crystal & space group & system & method & remark & result & observed \\
\hline
tetragonal HfMgN$_{2}$ & No. 122 & - & DFT (PBEsol) & doubtful: it includes the strain energy of another functional's geometry & formation energy -1.3 eV/atom & - \\
orthorhombic ordered ZnS$_{0.5}$Se$_{0.5}$ & No. 31 & arsenic at the sulfur position (AsS), 12.5% As substitution & DFT (PBEsol) & - & calculated maximum gap around the Fermi energy 1.150 eV; calculated energy gap between occupied and unoccupied states 0.000 eV & - \\
monoclinic InNa$_{5}$S$_{4}$ & No. 11 & - & MACE-MPA-0 (machine-learned potential) & - & average volume per atom 24 A^3/atom & - \\
monoclinic In$_{2}$GaB$_{5}$N$_{8}$ & No. 6 & - & DFT (PBEsol) & - & K$_{0}$ 196 GPa & - \\
Mg2PCl & P3m1 & neutral Cl vacancy, 36-atom cell & LAK & - & cell spin magnetic moment 1 Bohr magnetons; maximum site-projected spin moment 0.056 Bohr magnetons & - \\
lonsdaleite (carbon) & No. 194 & (0001) slab, 6.2 Å layer with hydrogen surface passivation & SCC-DFTB+LJ (tight binding) & - & calculated E$_{g}$^dir 7.680 eV & bulk C (diamond, Fd-3m): smallest direct gap = 7.02 eV (single crystal, 295 K, reflectance) \\
orthorhombic SnZnMgO$_{4}$ & No. 26 & - & DFT (PBE) & - & CBM effective mass 0.25 m0 & - \\
cubic AuAlNb$_{6}$ & No. 200 & - & DFT (LDA) & doubtful & density of electronic states g(E) within roughly 0.4 eV on either side of the Fermi level 1.273 states/eV per atom & - \\
orthorhombic strontium plumbate & No. 74 & - & SevenNet-0 (machine-learned potential) & - & K$_{0}$ 102 GPa & - \\
(101) C16 RhZr$_{2}$ surface & - & slab thickness = 4.2 Å & WC & - & work function 3.1 eV & - \\
gallium germanium telluride & - & neutral vacant tellurium site (VTe) in a sheet, 24-atom supercell & DFT (r2SCAN) & doubtful & E$_{vac}$ − E$_{CBM}$ 4.6 eV & - \\
MgPb4SnSe5S & Pm & - & DFT (PBE) & - & theoretical density 6.943 g/cm^3; average nearest-neighbour interatomic distance 2.900 angstrom; lattice constant a 7.411 angstrom; b-axis lattice constant 4.273 angstrom; lattice constant c 10.56 angstrom; interaxial angle β in the conventional cell 90.76 degrees & - \\
cubic CaY$_{2}$Se$_{4}$ & No. 227 & - & DFT (r2SCAN) & - & average volume per atom 31 A^3/atom & - \\
PdAsSe & - & slab model of the (110) surface, t ≈ 9 Å, outermost Se atoms replaced with Te & hybrid DFT (HSE06) & doubtful: this k-mesh is coarse for a metal & work function 4.9 eV & - \\
orthorhombic Ta$_{2}$Ti$_{3}$Si$_{3}$ & No. 40 & arsenic at the silicon position (AsSi) (site 3 of 3), 1 out of 12 & SevenNet-0 (machine-learned potential) & - & substitution energy -0.1 eV & - \\
(11$\bar{2}$0) hexagonal CuTa surface & No. 187 & slab thickness = 5.6 Å & DFT (PBE) & - & density of electronic states g(E) within roughly 0.2 eV on either side of the Fermi level 1.143 states/eV per atom & - \\
ZrWGa6 & C2/m & - & PW91 & doubtful: it includes the strain energy of another functional's geometry & formation energy -0.2 eV/atom & - \\
tetragonal Cu$_{4}$SiGeO$_{8}$ & No. 119 & - & SevenNet-0 (machine-learned potential) & - & polycrystalline shear wave velocity 2.653 km/s; θ$_{D}$ from the mean sound velocity 393.1 K & - \\
WMoSi4 & P4/mmm & (101) surface, 5.9 Å film & DFT (PBEsol) & - & average nearest-neighbour interatomic distance 2.528 angstrom; z$_{max}$ − z$_{min}$ of the slab's atomic positions 4.643 angstrom; shortest interatomic distance d$_{min}$ 2.512 angstrom & - \\
(001) orthorhombic sulfur surface & No. 65 & slab thickness = 10.3 Å & PBE+D3(BJ) & - & γ$_{surf}$ 0.3 J m⁻² & - \\
Sr2TeS & P4/mmm & - & DFT (r2SCAN) & - & average ε$_{∞}$ 4.825; long-wavelength index of refraction (isotropic average) 2.197 & - \\
TiMoRh3Co3 & P4mm & - & DFT (PBEsol) & - & density of electronic states g(E) within roughly 0.4 eV on either side of the Fermi level 0.880 states/eV per atom & - \\
orthorhombic NiPdGeSi & No. 26 & - & DFT (PBEsol) & - & K$_{0}$ 164 GPa & - \\
(11$\bar{2}$0) rhombohedral Nb$_{4}$C$_{3}$ surface & No. 160 & slab thickness = 4.7 Å & DFT (PBE) & - & calculated band gap E$_{g}$ 0.0 eV & - \\